DFT results

crystal & case & theory & remark & ¹⁷O C_Q [MHz] \\
\hline
amorphous InGaZnO4 with a low mass density of 5.53 g cm⁻³ & O atom (bonded to 1 In, 1 Ga and 1 Zn at 1.87 to 2.09 Å), no defects, quench #1 & HSE06 on r2SCAN geometries & such values missed their lab check; a learned potential made the glass & 4.10 \\